Calculated properties

| crystal | space group | case | functional | V/N [Å³/atom] |
|---|---|---|---|---|
| HfWO5 | Pmn21 | at 2.5 GPa | PBE | 14.3 |